First-principles data

- BaMnIrO6 (P312): r²SCAN+U magnetization M 0.00 μ_B/atom
- CsMnGa2(PO4)3·2H2O (C2/c, #15): r²SCAN+U heat of formation -2.15 eV atom⁻¹
- lithium monouranate (Li2UO4) (Pnma, #62): r2SCAN mean net atomic charge of Li from Bader analysis 0.90 e, mean net atomic charge of U from Bader analysis 3.01 e, mean net atomic charge of O from Bader analysis -1.20 e
- Sc-Ag-In-Al compound Sc4Ag2InAl (R-3m, #166): r2SCAN heat of formation -0.40 eV atom⁻¹
- Sc-Ru-Pt-Ga compound ScRuPtGa (F-43m, #216): r2SCAN interband contribution to ε2 at 3 eV 16, interband contribution to ε2 at 5 eV 15
- neodymium palladium arsenide NdPdAs (P6_3/mmc, #194): r2SCAN ρλ product along the least favorable axis 111 ×10⁻¹⁶ Ω m²
- RaVOF4 (Fdd2, #43): r²SCAN+U magnetization M 0.14 μ_B/atom
- Co-Cu-Al compound Co4CuAl5 (P4/mmm, #123): r2SCAN magnetization M 0.00 μ_B/atom
- strontium magnesium palladium arsenide Sr2MgPd3As4 (P-4m2, #115): r2SCAN interband contribution to ε2 at 3 eV 7.3, interband contribution to ε2 at 5 eV 7.4
- SrPd2SnSb (P4/nmm): r2SCAN interband contribution to ε2 at 0.5 eV 47, interband contribution to ε2 at 0.75 eV 33, interband contribution to ε2 at 1 eV 23, interband contribution to ε2 at 1.25 eV 18, interband contribution to ε2 at 1.5 eV 17, interband contribution to ε2 at 2 eV 8.2
- GdTc2P2 (I4/mmm): r2SCAN EFG Vzz (Gd) -16.4 ×10²¹ V/m², asymmetry parameter of the electric field gradient at Gd 0.00, absolute value of the nuclear quadrupole coupling constant of gadolinium 505 MHz, highest ν_NQR(Gd) 253 MHz, EFG Vzz (Tc) 7.87 ×10²¹ V/m², asymmetry parameter of the electric field gradient at Tc 0.00
- Au-Zn-Al compound Au5Zn5Al (P-1, #2): r2SCAN DOS at the Fermi level 0.23 per eV per atom
- Sr-Ir-Ga compound Sr2Ir2Ga3 (C2/m, #12): r2SCAN nearest-neighbour Ir–Ga distance 2.52 Å, nearest-neighbour Sr–Ir distance 3.07 Å
- BaIrZn2Ga (P4/mmm): r2SCAN number of electrons in occupied 5p states per Ba atom 6.0, Ba 5p-band center vs. EF (occupied states) -14.39 eV, number of electrons in occupied 5d states per Ir atom 8.4, Ir 5d-band center vs. EF (occupied states) -3.12 eV, number of electrons in occupied 3d states per Zn atom 10, Zn 3d-band center vs. EF (occupied states) -7.30 eV
- Hf-Rh-In compound HfRhIn5 (P4/mmm, #123): r2SCAN interband contribution to ε2 at 0.5 eV 41, interband contribution to ε2 at 0.75 eV 27, interband contribution to ε2 at 1 eV 22, interband contribution to ε2 at 1.25 eV 25, interband contribution to ε2 at 1.5 eV 24, interband contribution to ε2 at 2 eV 21
- La-Mg-Ir-Ga compound LaMgIr2Ga2 (P-3m1, #164): r2SCAN interband contribution to ε2 at 0.5 eV 52, interband contribution to ε2 at 0.75 eV 44, interband contribution to ε2 at 1 eV 36, interband contribution to ε2 at 1.25 eV 22, interband contribution to ε2 at 1.5 eV 20, interband contribution to ε2 at 2 eV 20
- Sc-Ru-Pd compound Sc3Ru2Pd (P4/mmm, #123): r2SCAN absolute value of the nuclear quadrupole coupling constant of palladium 96.3 MHz, highest ν_NQR(Pd) 28.9 MHz
- sodium copper chromium telluride Na2Cu2CrTe4 (C2/m, #12): r2SCAN N_3d(EF) of Cu in states/(eV·Cu atom) 0.24, N_3d(EF) of Cr in states/(eV·Cr atom) 0.081, N_5s(EF) of Te in states/(eV·Te atom) 0.004, N_5p(EF) of Te in states/(eV·Te atom) 0.46
- Nb-W-Zn compound Nb2WZn (P4/mmm, #123): r2SCAN unscreened Drude plasma energy 3.73 eV, minimum principal-axis bare plasma energy ħω_p,min 3.49 eV, energy of the lowest plasmon mode 20.81 eV, fraction of incident sunlight absorbed by an opaque specimen 39 %, luminous transmittance of a 10 nm thick film 16 %, spectral width of the hyperbolic regime 0.00 eV
- iron cobalt boride FeCo2B (Pnma, #62): r2SCAN calculated energy band gap 0.00 eV
- ordered Hg0.25Zn0.75O (Pmn2_1, #31): r2SCAN electron density-of-states effective mass 0.059 m0, Nc at 300 K 3.6e+17 cm^-3, CB1–CB2 separation 2.89 eV, hole effective mass mp* 1.6 m0, hole density-of-states effective mass 2.0 m0, effective valence band density of states (300 K) 7.2e+19 cm^-3
- zirconium niobium gold germanide ZrNbAu2Ge4 (P4mm, #99): r2SCAN optical reflectivity R at 450 nm 55 %, optical reflectivity R at 550 nm 59 %, optical reflectivity R at 633 nm 60 %, optical reflectivity R at 650 nm 60 %
- Mg-Pd-Pt compound Mg2Pd3Pt3 (Pmmm, #47): r2SCAN interband contribution to ε2 at 3 eV 11, interband contribution to ε2 at 5 eV 5.0
- lithium silver ruthenium chloride LiAgRuCl6 (P-31c, #163): r2SCAN effective mass of electrons in the (001) plane 4.9 m0
- GdCrSeO6 (P-31c, #163): r²SCAN+U absolute value of the nuclear quadrupole coupling constant of oxygen 8.42 MHz, highest ν_NQR(O) 2.43 MHz
- La-Rh-Ga compound La2RhGa (P2_1/m, #11): r2SCAN average Bader volume of La 25.2 Å³, average Bader volume of Rh 27.3 Å³, average Bader volume of Ga 27.2 Å³
- ytterbium nickel phosphide YbNi4P2 (P4_2/mnm, #136): r2SCAN lightness (L*) 77, a* 0.00, colour coordinate b* 6, chroma (C*ab) 6
- Nd(OH)3 (P63/m): r2SCAN bulk modulus 72 GPa
- C6H14F2MoN2O4 (C2/c, #15): r²SCAN + SOC spin splitting of the valence band 0.00 meV, coefficient α of the SOC-induced valence-band spin splitting 0.00 eV Å, spin-orbit-induced spin splitting in the conduction band 0.00 meV, k-linear conduction-band spin-splitting coefficient 0.00 eV Å
- K2CaH3F (Immm): r2SCAN r2SCAN band gap without spin-orbit coupling 3.76 eV
- scandium iron nickel carbide ScFeNi2C (P4/mmm, #123): r2SCAN volume per atom 11.5 Å³/atom
- YSc5As6 (C2/m): r2SCAN unscreened Drude plasma energy 2.45 eV, energy of the lowest plasmon mode 17.05 eV, fraction of incident sunlight absorbed by an opaque specimen 58 %, luminous transmittance of a 10 nm thick film 32 %, spectral width of the hyperbolic regime 0.00 eV, average imaginary part of the interband relative permittivity (800–2500 nm) 7.5